DFT results

ωB97M-V//r2SCAN+rVV10 gives the reaction SiCl2(g) + Cl* → SiCl3* (insertion in a surface bond) at a surface Si atom on Cl-covered Si(001)-2×1, strained by +1.5% in its plane (2.44 nm² cell) (remark: not checked against measurements) an activation barrier (from the adsorbed state) of 0.49 eV, a transition-state energy (relative to the separated reactants) of 0.18 eV, a reverse barrier of 1.77 eV and an overall barrier (largest rise from any state to a later one) of 0.49 eV. HSE06-D3(BJ)//r2SCAN+rVV10 with a ωB97M-V cluster correction predicts that the etch step (*O)3Hf(OH) + HF(g) + H2O(g) → (*O)3HfF + H2O(g) + H2O(g) (HF replacing OH, with H2O as the proton's relay; Hf in place of the reacting Si atom) on α-cristobalite SiO2(101) with 4.9 single silanols per nm² (1.63 nm² cell) (remark: r2SCAN+rVV10 missed its lab check on barriers; a barrierless path may exist; the saddle may be that of another motion) has an activation barrier (from an intermediate) of 0.67 eV, a transition-state energy (relative to the separated reactants) of -1.49 eV, a reverse barrier (from an intermediate) of 0.79 eV and an overall barrier (largest rise from any state to a later one, desorption included) of 1.68 eV. r2SCAN+rVV10 gives the reaction aniline → NHPh* + H* (by N-H scission) on non-crystalline HfO2 with an areal fluorine density of 6.7 atoms nm⁻² (1.19 nm² cell) (remark: this method missed its lab check on barriers; includes a rearrangement of the surface; one patch of a glass that a learned potential made; the slab has a lower form) an activation barrier (from the adsorbed state) of 1.19 eV. RPBE//r2SCAN+rVV10 gives the reaction Cl* + H* → HCl(g) (recombinative desorption) at neighbouring atoms of two dimers in one row (Ge-Cl and Ge-H) on otherwise clean pseudomorphic Si0.75Ge0.25(001)-2×1 on Si (−1.0% in-plane strain) (2.36 nm² cell) (remark: r2SCAN+rVV10 missed its lab check on barriers; one random arrangement of the alloy; the saddle may be that of another motion) an activation barrier of 1.13 eV, a reverse barrier (from the adsorbed products) of 0.10 eV and an overall barrier (largest rise from any state to a later one, desorption included) of 1.13 eV. optB88-vdW//r2SCAN+rVV10 gives the reaction N-H* + BuCHCH2 → N-(BuCHCH2·H)* (BuCHCH2 = 1-hexene) on amorphous Si3N4 with 4.3 NH2 and 4.3 NH per nm² (1.16 nm² cell) (remark: r2SCAN+rVV10 missed its lab check on barriers; its edge-sharing tetrahedra may be unusually reactive; one patch of a glass that a learned potential made; the slab has a lower form) an activation barrier (from the adsorbed state) of 2.07 eV and a transition-state energy (relative to the separated reactants) of 1.26 eV. optB88-vdW//r2SCAN+rVV10 predicts that the reaction AcOH → OAc* + H* (by O-H scission; AcOH = acetic acid) on amorphous Ta2O5 film surface with an areal OH density of 4.7/nm² (1.27 nm² cell) (remark: r2SCAN+rVV10 missed its lab check on barriers; one patch of a glass that a learned potential made; the slab has a lower form) has an activation barrier (from the adsorbed state) of 0.37 eV and a transition-state energy (relative to the separated reactants) of -1.22 eV. RPBE//r2SCAN+rVV10 predicts that the reaction PhCOOH → C7H5O2* + H* (by O-H scission; PhCOOH = benzoic acid) on clean tungsten (110) surface (1.13 nm² cell) (remark: r2SCAN+rVV10 missed its lab check on barriers) has an activation barrier (from the adsorbed state) of 0.39 eV and a transition-state energy (relative to the separated reactants) of -1.09 eV. r2SCAN+rVV10 predicts that the reaction CoCp2 → C10H9Co* + H* (by C-H scission; CoCp2 = bis(cyclopentadienyl)cobalt) on clean ruthenium (0001) surface (1.01 nm² cell) (remark: this method missed its lab check on barriers) has an activation barrier (from the adsorbed state) of 0.31 eV and a transition-state energy (relative to the separated reactants) of -1.61 eV. r2SCAN+rVV10 predicts that the reaction O-H* + Ru(EtCp)(NC4H4) → O-Ru(NC4H4)* + EtCpH (Ru(EtCp)(NC4H4) = (ethylcyclopentadienyl)(pyrrolyl)ruthenium) on amorphous WO3 with 4.1 OH/nm² (model of the native oxide on W) (1.46 nm² cell) (remark: this method missed its lab check on barriers; a lower path may exist; one patch of a glass that a learned potential made) has an activation barrier (from the adsorbed state) of 1.55 eV and a transition-state energy (relative to the separated reactants) of 0.02 eV. r2SCAN on r2SCAN+rVV10 geometries predicts that the reaction Al-O + H2O → Al-OH + H-O of one molecule with one Al-O bond in a-Al2O3 (at one 1.79 Å bond picked as typical, with the attacked Al bonded to 4 O, and the leaving O to 3 Al at angles of 125° and 134° to the bond) (remark: barely checked against measurements; a learned potential made the glass; other bonds change too; probably about 0.2 eV too low, to judge by coupled cluster on molecules; the search is unsure in glasses with a metal; includes the molecule's move from another atom, where it may react more easily; the attacked bond doesn't fully break) has an activation barrier (from the molecule's lowest state beside the bond) of 2.04 eV. optB88-vdW//r2SCAN+rVV10 predicts that the reaction Ru(tmm)(CO)3 → Ru(tmm)(CO)2* + CO* (Ru(tmm)(CO)3 = tricarbonyl(trimethylenemethane)ruthenium) at a full inhibitor layer of 3-hexyne (bound by hexyne → C6H9* + ½ H2; 2.8 per nm²) on bare TiN(100) surface (1.78 nm² cell) (remark: not checked against measurements; from a constrained structure, not a true saddle; its electronic state is in doubt) has an activation barrier (from the adsorbed state) of 1.75 eV. rev-vdW-DF2//r2SCAN+rVV10 predicts that the reaction O-H* + BCl3 → O-BCl2* + HCl (first ligand exchange) on a-InGaZnO4 surface with an areal OH density of 6.9 × 10¹⁴ cm⁻² (1.16 nm² cell) (remark: r2SCAN+rVV10 missed its lab check on barriers; a higher saddle may lie on the way; one patch of a glass that a learned potential made; other bonds change too; the products lie above the transition state; the saddle covers only part of the step) has an activation barrier (from the adsorbed state) of 0.80 eV, a transition-state energy (relative to the separated reactants) of -1.30 eV and an overall barrier (largest rise from any state to a later one, desorption included) of 1.19 eV. r2SCAN+rVV10 predicts that the ligand transfer F* + Al(CH3)3 → CH3* + AlF(CH3)2, which hands CH3 to a top Sr atom (originally bonded to 7 F) on (111) facet of SrF2 (1.29 nm² cell) (remark: this method missed its lab check on barriers; no saddle was found; the ligand ends on another atom) has an activation barrier (from the adsorbed state) of 2.86 eV. HSE06-D3(BJ)//r2SCAN+rVV10 predicts that the reaction H* + H* → H2(g) (recombinative desorption) with one atom from each of two neighbouring top atoms that aren't dimerised (GeH-H and GeH-H) on H-covered Si(001)-2×1, with its top three layers of Ge (2.36 nm² cell) (remark: r2SCAN+rVV10 missed its lab check on barriers; a lower path may exist) has an activation barrier of 2.20 eV and a reverse barrier (from the adsorbed products) of 2.28 eV. rev-vdW-DF2//r2SCAN+rVV10 predicts that the reaction aniline → NHPh* + H* (by N-H scission, on the surface's metal atoms) on bare tetragonal W2N(001), of the β-Mo2N type (1.46 nm² cell) (remark: r2SCAN+rVV10 missed its lab check on barriers; its electronic state is in doubt; the slab has a lower form) has an activation barrier (from the adsorbed state) of 0.87 eV and a transition-state energy (relative to the separated reactants) of -2.18 eV. r2SCAN+rVV10 gives the reaction AlH3(NMe3) → AlH3* + NMe3* (AlH3(NMe3) = trihydrido(trimethylamine)aluminium) on bare Cu(111) (0.88 nm² cell) (remark: this method missed its lab check on barriers; the saddle may be that of another motion) an activation barrier (from the adsorbed state) of 0.76 eV and a transition-state energy (relative to the separated reactants) of -1.17 eV.